Crystal; Space group; Method; Result
ZrTa4Mn5; R-3m; DFT-r2SCAN; bulk modulus B_0 231 GPa
Zr₂SiN₄; Pmna, no. 53; DFT-r2SCAN; formation energy per atom -1.5 eV atom⁻¹
alpha-selenium monobromide; -; DFT-HSE06; computed smallest valence-to-conduction band separation at the same k-point 2.55 eV
K₁₄(TeSe₂)(PO₄)₄; P1, no. 1; DFT-HSE06; "computed smallest valence-to-conduction band separation at the same k-point 1.97 eV; computed E_g^SOC 1.58 eV"